amorphous aluminum silicon oxynitride (Al₀.₅Si₀.₅O₁.₅₇₂N₀.₁₁₈) by r2SCAN (remark: a learned potential made the glass) -> static dielectric constant 6.24
amorphous Zr71Ti29 oxide by r2SCAN (remark: a learned potential made the glass) -> static dielectric constant 26.2
amorphous La₀.₅Nb₀.₁₉Si₀.₁₇Bi₀.₁₄O₁.₇₇ by r2SCAN (remark: a learned potential made the glass) -> static dielectric constant 19.8
amorphous Sb35Ge8Se47Te10 by r2SCAN (remark: a learned potential made the glass) -> static dielectric constant 22.4
amorphous Ge24Se76 by r2SCAN (remark: a learned potential made the glass) -> static dielectric constant 7.47
amorphous Hf₀.₄₆Ta₀.₃₈Si₀.₁₆O₂.₁₉ by r2SCAN (remark: a learned potential made the glass) -> static dielectric constant 15.3
amorphous silicon zirconium oxynitride (Si₀.₉₄Zr₀.₀₆O₀.₆₆₉N₀.₈₈₇) by r2SCAN (remark: a learned potential made the glass) -> static dielectric constant 7.25
amorphous Ge₀.₄Se₀.₃Ga₀.₂₅Te₀.₀₅ by r2SCAN (remark: a learned potential made the glass) -> static dielectric constant 17.9
amorphous silicon aluminum oxynitride (Si₀.₇Al₀.₃O₁.₃₄₅N₀.₃₃₆) by r2SCAN (remark: a learned potential made the glass) -> static dielectric constant 5.40
amorphous Si₀.₆₆B₀.₁₉Zr₀.₁₅O₁.₉ by r2SCAN (remark: a learned potential made the glass) -> static dielectric constant 5.30
amorphous Pb₀.₅Ba₀.₂Te₀.₃O₁.₃ by r2SCAN (remark: a learned potential made the glass) -> static dielectric constant 15.1
amorphous Se₀.₄₅As₀.₄Te₀.₁S₀.₀₅ by r2SCAN (remark: a learned potential made the glass) -> static dielectric constant 13.4